Calculated properties

When the (110) surface of IrIn2 (Fm-3m) (4.5 Å film) is calculated with DFT (r2SCAN), the D(E) averaged from about 0.2 eV below to about 0.2 eV above E$_F$ is 0.575 states/eV per atom.